LaScMn2O6 (P-3m1, No. 164) by PBEsol → largest spin moment on one atom 3.622 μB